compound & case & method & rise of the TiO (at 9.54 fs) [Å] & rise of the TiO (at 20.12 fs) [Å] & rise of the TiO (at 31.69 fs) [Å] & rise of the TiO (at 44.69 fs) [Å] & rise of the TiO (at 62.43 fs) [Å] & rise of the TiO (at 82.05 fs) [Å] \\
\hline
initially bare TiN(100), then modified (N replaced by O: 8.4 per nm²) & recoil ejection of TiO from the surface, kick along the outward normal to the group TiO as a whole with ligands that it shared with its neighbours, which has 2 Ti-N, 2 Ti-O and 4 O-Ti bonds to the surface and whose Ti lies 0.36 Å below the highest atom, 0.71 nm² cell at 0 K, one trajectory after a recoil of 10.32 eV & r2SCAN molecular dynamics & 0.52 & 1.05 & 1.55 & 2.03 & 2.57 & 3.03 \\